Simulation summary

- GaTe, two-dimensional structure, εyy = +6%, other strain components zero, y in-plane and ⊥ shortest lattice vector: PW91 ionization potential 5.32 eV
- Bi2Se2Te, sheet, +1.6% biaxial strain in its plane: RPBE+D3 ionization potential 5.94 eV